Simulation summary

We ran r2SCAN on ZrTaSi (space group Pnma) and found that its K<sub>0</sub> is 171 GPa.
When Hf11N12 (space group P-1) is calculated with r2SCAN+rVV10, the K<sub>0</sub> is 269 GPa.
When Ca<sub>47</sub>VSn<sub>16</sub>O<sub>16</sub> (space group I4/mmm) is calculated with r2SCAN, the K<sub>0</sub> is 61 GPa.
When TlYSe2 (space group R-3m) is calculated with r2SCAN+rVV10, the K<sub>0</sub> is 46 GPa.
When Bi<sub>2</sub>SbTe (space group R-3m) is calculated with r2SCAN+rVV10, the K<sub>0</sub> is 57 GPa.
When Ag<sub>3</sub>SiTe<sub>4</sub> (space group I-42m) is calculated with r2SCAN, the K<sub>0</sub> is 46 GPa.
When Bi<sub>6</sub>UO<sub>12</sub> (space group R-3) is calculated with r2SCAN, the K<sub>0</sub> is 55 GPa.
When Ga<sub>4</sub>SnSb<sub>2</sub>Se (space group I-42m) is calculated with r2SCAN+rVV10, the K<sub>0</sub> is 53 GPa.